{"compound": "CpMo(CO)2(allyl)(g) + TiCl4(g) → CpMoCl(CO)2(g) + Ti(CH2CHCH2)Cl3(g)", "method": "r2SCAN-D4//ωB97X-D3(BJ)", "remark": "not checked against measurements", "enthalpy change at 298 K from the separated reactants to the singlet activated complex of step 2 of 2 [kJ/mol]": 159.3}
{"compound": "Y_i in amorphous La2O3", "system": "q = +3 e, averaged over the simulation cells", "method": "r2SCAN", "remark": "not checked against measurements; a learned potential made the glass; a saddle is unconfirmed; the glass settles at the lowest site, which raises the barrier; a lower path may be missing", "barrier to diffuse 10 Å from its lowest-energy site [eV]": 5.66}
{"compound": "2-atom Bi nanocluster on the CH3-capped Si(111) surface, one CH3 per top Si atom", "system": "adsorption only, no surface reaction", "method": "r2SCAN+rVV10", "remark": "this method missed its lab check", "energy of the heaped or upright form relative to the flat-lying form [eV]": 0.08}
{"compound": "hydroxylated α-cristobalite SiO2(101) (single silanols, 4.9 OH/nm²)", "system": "band of the Si-O stretch of O bonded to Hf and Si (mixed with the Hf-O stretch of O bonded to Hf and Si; motion of the slab's own bonds; one mode per cell) at the reacting site after the step O-HfCl3* + HCOOH → O-HfCl2(O2CH)* + HCl (earlier: HfCl4 binds at O-H and loses Cl as HCl), 1.6 nm² per periodic cell", "method": "PBEsol", "remark": "such values missed their lab check in r2SCAN+rVV10; another conformer than in r2SCAN+rVV10; the product may have lower forms", "harmonic frequency [cm-1]": 1010}
{"compound": "OH/H-terminated Si0.5Ge0.5(100) (OH on Si and H on Ge in each dimer, alternating sides of the row)", "system": "etch step (*Ge)2(*GeH)Si(OH) + HCl(g) → (*Ge)2SiCl(OH) + *GeH2 (HCl breaking the Si-Ge dimer bond), fourfold-coordinated Si, initially 1.66 Å from O and 2.39/2.39/2.46 Å from its Ge neighbors, 2.46 Å bond dissociates, 1.22 nm² simulation cell", "method": "r2SCAN+rVV10", "remark": "one random arrangement of the alloy", "new Si-Cl bond length in the product [Å]": 2.07, "new Ge-H bond length in the product [Å]": 1.52}
{"compound": "NbAl3", "space_group": "I4/mmm", "system": "B trapped at a vacancy of Nb, B next to 4 Al and 1 Nb", "method": "r2SCAN", "energy quantum of the softest of the three localised boron vibrations with the host held fixed [meV]": 39, "B LVM energy (middle of 3 modes, fixed host) [meV]": 59, "highest B vibrational frequency ħω in the rigid-lattice approximation [meV]": 85}
{"compound": "In2Te3 (monolayer, structure type α-In2Se3)", "system": "AbCaB stacking (octahedral metals, centred middle anion), cell fixed to the polar form", "method": "PBEsol", "remark": "not checked against measurements; the gap closes away from the polar form, so it's sensitive to the k-mesh", "total energy minus that of the polar structure [meV per 5-atom cell]": 126.34}
{"compound": "α-alumina", "system": "Al-site Hf adjacent to Al-site Zr, charge -2, atom: Hf with 6 O at 2.08 to 2.24 Å and 1 Zr at 2.52 Å, part of the defect", "method": "PBEsol ΔSCF on r2SCAN geometries", "remark": "such values missed their lab check, which had only other elements; the frozen core may make Hf's shifts 10 to 20% too large", "Hf 4f core-level binding energy shift relative to substitutional Hf on the Al site in charge state +1 [eV]": -5.15}
{"compound": "Si-O bond cleavage in Si(C6H5)(OH)2-OSiH3 by HF2⁻ in water (cluster model of a low-k film or silane monolayer)", "system": "3 additional explicit H₂O, etchant at 1 mol L⁻¹, alternative pathway (associative) rather than the lowest found", "method": "LC-ωPBE-D3(BJ)/SMD//B3LYP-D4", "remark": "this method missed its lab check", "effective activation Gibbs energy at 25 °C (maximum rise above the lowest preceding minimum, reactants included) [kJ/mol]": 52.9}
{"compound": "beta-silicon nitride", "system": "Si-site Ge adjacent to a H interstitial, total magnetic moment 1 μB for q = 0 and 0 μB for q = -1", "method": "r2SCAN", "remark": "it has rearranged away from the named sites; one charge is never the lowest (negative U); such barriers missed their lab check, and real ones can be far lower", "classical barrier for electron capture at charge state 0 (configuration-coordinate diagram) [eV]": 1.00, "activation barrier for capture of an electron at charge 0, Marcus model [eV]": 1.23, "classical hole-capture energy barrier from the crossing of the configuration-coordinate curves, initial charge -1 [eV]": 0.22, "ΔE_b for h⁺ capture (Marcus), initial charge state -1 [eV]": 0.12}
{"compound": "reaction W(C6H6)2(g) + 12/17 (CH3)3CNH2(g) → W(s) + 42/17 chd(g) + 6/17 N2(g)", "system": "chd: 1,3-cyclohexadiene", "method": "optB88-vdW//rev-vdW-DF2", "remark": "this method missed its lab check, putting depositions too far uphill", "ΔE_elec of reaction [eV]": -0.39, "free energy change of the reaction at 200 °C, 1 bar of each gas [eV]": -1.35, "free energy change of the reaction at 300 °C, 1 bar of each gas [eV]": -1.54, "free energy change of the reaction at 400 °C, 1 bar of each gas [eV]": -1.73}
{"compound": "near-interface hydrogen interstitial in HfO2/SiO2/strained Si0.75Ge0.25(001) (lattice-matched in plane to Si)", "system": "0.0 Å into the Si0.75Ge0.25 from interface 1, the upper (001) face of Si0.75Ge0.25 against SiO2, bonded to 1 Ge + 1 Si at charge +1, bonded to 1 Si at charge -1", "method": "HSE06", "remark": "one site in one model", "net spin magnetic moment in charge state 0 [μB]": 1, "nearest-neighbor distance of the H atom, to Si, charge state 0 [Å]": 1.482, "q_IAO(H), charge state 0 [e]": -0.14, "largest Hirshfeld atomic magnetic moment, on Ge, in charge state 0 [μB]": 0.44}
{"compound": "zero-bias MIM junction of FE ZrO2(001) (Pca2_1) with W(110) on both sides", "system": "8 cation planes thick, bcc W strained to fit the film, abrupt single-domain model, polarization counted from cubic fluorite, with 1/2 O added for each outermost cation at its top interface, polarized toward the top interface", "method": "TASK on r2SCAN+rVV10 geometries", "remark": "the same calculation in HSE06 missed its lab check", "Φ_n (P pointing away from the interface) [eV]": 1.83, "n-type SBH (polarization into the interface) [eV]": 1.55, "p-type Schottky barrier with polarisation pointing away from the interface [eV]": 3.30, "hole Schottky barrier height with polarization pointing toward the interface [eV]": 3.58}
{"compound": "O vacancy decorated with H and F near the interface of amorphous Al2O3 on amorphous SiO2", "system": "1.2 Å into the a-Al2O3 from interface 1", "method": "HISS", "remark": "one site in one model; includes a wider rearrangement of the stack; the same calculation in HSE06 missed its lab check", "+2/0 trap level above the valence band edge of amorphous Al2O3 [eV]": 3.34}
{"compound": "CuAu-ordered GaAlAs2", "system": "Al-site Ni, ordered alloy", "method": "HSE06", "remark": "less sure for a partly filled d or f shell; this method missed its lab check", "E(0/1−) - E_VBM [eV]": 0.37, "E_CBM - E(0/1−) [eV]": 1.47}
{"compound": "divanadium nitride", "space_group": "P-31m, trigonal", "system": "Na_i diffusion", "method": "optB86b-vdW on r2SCAN geometries", "remark": "not checked against measurements", "activation energy for migration within the (001) plane [eV]": 0.89, "activation energy for migration in three dimensions [eV]": 1.67, "solution energy at the highest saddle point, relative to bulk Na [eV]": 7.91}